transition state of the gas-phase ligand exchange VOCl3 + Al(N(CH3)2)3 → VO(N(CH3)2)Cl2 + Al(N(CH3)2)2Cl, spin multiplicity 1, reaction step 1/2 by ωB97X-D3(BJ) → length of the V–Cl bond that is cleaved in the reaction 2.20 angstrom, Mayer bond order of the V–Cl bond broken in the reaction 1.03, length of the Al–N bond that is cleaved in the reaction 1.90 angstrom, Mayer bond order of the Al–N bond broken in the reaction 0.70, V-N bond distance (bond that forms during the reaction) 2.17 angstrom, Mayer bond order of the V–N bond formed in the reaction 0.58